DFT results

Within mBJ, Zn₂SiO₄ (I-42m, #121) is found to have an electron effective mass of 0.46 m_e. Within PBEsol, Na₃CuCl₄ (I-42m, #121) is found to have an electron effective mass of 0.42 m_e. Within MGGAC, As₂S₂Te (R3m, #160) is found to have an electron effective mass of 0.21 m_e. BaAg2SiS4 (I222) was studied in PBEsol, where its electron effective mass equals 0.26 m_e. Cd₃Zn₂STe₄ (Cm, #8) was studied in r²SCAN+SOC, where its electron effective mass equals 0.10 m_e. Within BEEF-vdW, BaSnO₂ (Pmmn, #59) (remark: doubtful) is found to have an electron effective mass of 1.07 m_e. Within r2SCAN, Zn4Se3Te (P3m1) is found to have an electron effective mass of 0.13 m_e. Sn₂HfO₄ (P4₂/mbc, #135) was studied in HSE06, where its electron effective mass equals 0.46 m_e. Sc₃SbSe₂Te₄ (R3m, #160) was studied in N12 (remark: doubtful: the gap is so narrow that the bands may be inverted), where its electron effective mass equals 0.76 m_e. Within HISS+SOC, PbZn₃Se₄ (P-43m, #215) is found to have an electron effective mass of 0.26 m_e. BaCaSiS₄ (P2₁/m, #11) was studied in AM05, where its electron effective mass equals 0.80 m_e. CsHHfF₆ (P1, #1) was studied in r2SCAN, where its electron effective mass equals 0.63 m_e. NaLaIn₂Cl₆ (R3, #146) was studied in rev-vdW-DF2 (remark: doubtful), where its electron effective mass equals 3.35 m_e. Within r²SCAN+D3(BJ)-ATM, Ca₂CdS₃ (Immm, #71) is found to have an electron effective mass of 0.48 m_e. Within LDA, HgP₂ (Pna2₁, #33) (remark: doubtful) is found to have an electron effective mass of 0.60 m_e. Within PBEsol, Sr2AuP (R3m) is found to have an electron effective mass of 0.36 m_e.